DFT results

Crystal  Symmetry  Method  Cell volume per atom [A^3/atom]
WOS  P4/nmm  DFT-r2SCAN  14
V$_3$Nb$_7$  C2/m, monoclinic  SevenNet-l3i5 (machine-learned potential)  17
Ba$_2$Pd$_2$SeS$_3$  Ima2, orthorhombic  DFT-r2SCAN  27
MgHfPd$_2$  Fm$\bar{3}$m, cubic  BLYP  18
SrMgCu$_4$Sn$_2$  R$\bar{3}$m, rhombohedral  DFT-r2SCAN  19
LiGeBiSe$_3$  Pm, monoclinic  DFT-r2SCAN  25
Pb$_3$SnSeTe$_3$  R3m, rhombohedral  MACE-MPA-0 (machine-learned potential)  33
LiAlC$_4$N$_4$  P$\bar{4}$3m, cubic  PET-OMAD-S+D3(BJ) (machine-learned potential)  20